scalar-relativistic Hartree-Fock gives an isolated pair of neutral Kr and Hf atoms (lowest electronic state found, relative to the separate atoms) (remark: not checked against measurements; lacks spin-orbit coupling, which matters here) an interaction energy ΔE_int at 1.8 Å of 12.30 eV, an interaction energy ΔE_int at 2 Å of 6.421 eV, an interaction energy ΔE_int at 2.2 Å of 3.489 eV, an interaction energy ΔE_int at 2.4 Å of 2.019 eV, an interaction energy ΔE_int at 2.6 Å of 1.265 eV and an interaction energy ΔE_int at 2.8 Å of 0.851 eV.
scalar-relativistic PBE0 predicts that a pair of neutral Mn and Au atoms in vacuum (lowest electronic state found, relative to the separate atoms) (remark: not checked against measurements) has an interaction energy ΔE_int at 0.7 Å of 742.8 eV, an interaction energy ΔE_int at 0.8 Å of 427.0 eV, an interaction energy ΔE_int at 0.9 Å of 255.5 eV, an interaction energy ΔE_int at 1 Å of 157.5 eV, an interaction energy ΔE_int at 1.1 Å of 99.38 eV and an interaction energy ΔE_int at 1.2 Å of 64.28 eV.
scalar-relativistic LDA predicts that an isolated pair of neutral Sc and Hf atoms (lowest electronic state found, relative to the separate atoms) (remark: not checked against measurements) has an interaction energy ΔE_int at 0.3 Å of 8551.3 eV, an interaction energy ΔE_int at 0.35 Å of 5693.3 eV, an interaction energy ΔE_int at 0.4 Å of 3892.2 eV, an interaction energy ΔE_int at 0.45 Å of 2707.5 eV, an interaction energy ΔE_int at 0.5 Å of 1929.1 eV and an interaction energy ΔE_int at 0.6 Å of 1050.5 eV.
scalar-relativistic MP2 predicts that an isolated pair of neutral O and La atoms (lowest electronic state found, relative to the separate atoms) (remark: not checked against measurements; less sure, as one determinant describes the pair poorly) has an interaction energy ΔE_int at 0.3 Å of 3297.5 eV.
scalar-relativistic ωB97M-V predicts that an isolated pair of neutral Ne and Se atoms (lowest electronic state found, relative to the separate atoms) (remark: not checked against measurements) has an interaction energy ΔE_int at 0.15 Å of 11266.6 eV, an interaction energy ΔE_int at 0.2 Å of 6531.0 eV, an interaction energy ΔE_int at 0.25 Å of 4168.8 eV, an interaction energy ΔE_int at 0.3 Å of 2739.0 eV, an interaction energy ΔE_int at 0.35 Å of 1859.6 eV and an interaction energy ΔE_int at 0.4 Å of 1302.2 eV.
scalar-relativistic ωB97M-V gives a pair of neutral Ca and As atoms in vacuum (lowest electronic state found, relative to the separate atoms) (remark: not checked against measurements) an interaction energy ΔE_int at 0.2 Å of 12007.0 eV, an interaction energy ΔE_int at 0.25 Å of 7318.3 eV, an interaction energy ΔE_int at 0.3 Å of 4748.0 eV, an interaction energy ΔE_int at 0.35 Å of 3260.1 eV, an interaction energy ΔE_int at 0.4 Å of 2342.7 eV and an interaction energy ΔE_int at 0.45 Å of 1693.3 eV.
scalar-relativistic r2SCAN gives a pair of neutral H and Cs atoms in vacuum (lowest electronic state found, relative to the separate atoms) (remark: not checked against measurements) an interaction energy ΔE_int at 0.25 Å of 736.0 eV, an interaction energy ΔE_int at 0.3 Å of 497.0 eV, an interaction energy ΔE_int at 0.35 Å of 348.4 eV, an interaction energy ΔE_int at 0.4 Å of 253.5 eV, an interaction energy ΔE_int at 0.45 Å of 190.8 eV and an interaction energy ΔE_int at 0.5 Å of 147.1 eV.
scalar-relativistic Hartree-Fock predicts that a pair of neutral Rh and Lu atoms in vacuum (lowest electronic state found, relative to the separate atoms) (remark: not checked against measurements) has an interaction energy ΔE_int at 1.4 Å of 28.96 eV, an interaction energy ΔE_int at 1.5 Å of 17.09 eV, an interaction energy ΔE_int at 1.6 Å of 9.863 eV, an interaction energy ΔE_int at 1.8 Å of 2.971 eV and an interaction energy ΔE_int at 2 Å of 0.590 eV.